First-principles data

film of LiF (100) on KBr (110), fit 2 | r²SCAN+rVV10 with HSE06 band edges | hole barrier from LiF into KBr -2.88 eV | electron barrier from KBr into LiF 3.45 eV
film of GdScO₃ (110) on Te₂O₅ (001) | r²SCAN+rVV10 with HSE06 band edges (remark: 4f levels left out) | hole barrier from GdScO₃ into Te₂O₅ 0.448 eV | electron barrier from Te₂O₅ into GdScO₃ 3.40 eV
film of GaSb (110) on BaMg₂Bi₂ (0001) | r²SCAN+rVV10 with HSE06 band edges | hole barrier from GaSb into BaMg₂Bi₂ -0.160 eV | electron barrier from BaMg₂Bi₂ into GaSb -0.116 eV
film of NiCl₂ (0001) on Pd₃P₂S₈ (0001) | r²SCAN+rVV10 with HSE06 band edges | hole barrier from NiCl₂ into Pd₃P₂S₈ -1.09 eV | electron barrier from Pd₃P₂S₈ into NiCl₂ 0.620 eV
film of RbCl (100) on BaSe (100) | r²SCAN+rVV10 with HSE06 band edges | hole barrier from RbCl into BaSe -2.72 eV | electron barrier from BaSe into RbCl 0.903 eV
film of Bi₂O₂Se (112) on AgCd₂GaS₄ (110) | r²SCAN+rVV10 with HSE06 band edges | hole barrier from Bi₂O₂Se into AgCd₂GaS₄ -0.0539 eV | electron barrier from AgCd₂GaS₄ into Bi₂O₂Se -1.33 eV
film of ZnO (11-20) on Bi₂TeO₆ (010), fit 2 | r²SCAN+rVV10 with HSE06 band edges | hole barrier from ZnO into Bi₂TeO₆ -0.308 eV | electron barrier from Bi₂TeO₆ into ZnO -0.753 eV
P63mc GaN(11-20) on P31c Si3N4(10-10) | r²SCAN+rVV10 with HSE06 band edges | hole barrier from GaN into Si₃N₄ -0.474 eV | electron barrier from Si₃N₄ into GaN -3.42 eV; vs observed: the interface of GaN with Si3N4: valence band offset = 0.6 eV (Si3N4's edge is the higher, MBE film, in situ XPS); the interface of GaN with Si3N4 (amorphous): conduction band offset = 2.3 eV (Si3N4's edge is the higher, approximate, nominal SiN, LPCVD film)
film of SnO₂ (100) on Cu₃NbSe₄ (110) | r²SCAN+rVV10 with HSE06 band edges | hole barrier from SnO₂ into Cu₃NbSe₄ -2.63 eV | electron barrier from Cu₃NbSe₄ into SnO₂ -1.93 eV
film of MgCl₂ (0001) on Sr₂NI (0001) | r²SCAN+rVV10 with HSE06 band edges | hole barrier from MgCl₂ into Sr₂NI -2.89 eV | electron barrier from Sr₂NI into MgCl₂ 1.32 eV
film of SrBi₂Ta₂O₉ (110) on Ca₂SnO₄ (010) | r²SCAN+rVV10 with HSE06 band edges | hole barrier from SrBi₂Ta₂O₉ into Ca₂SnO₄ -0.336 eV | electron barrier from Ca₂SnO₄ into SrBi₂Ta₂O₉ -1.08 eV
film of YVO₄ (100) on TbVO₄ (100) | r²SCAN+rVV10 with HSE06 band edges (remark: 4f levels left out) | hole barrier from YVO₄ into TbVO₄ -0.0130 eV | electron barrier from TbVO₄ into YVO₄ -0.0142 eV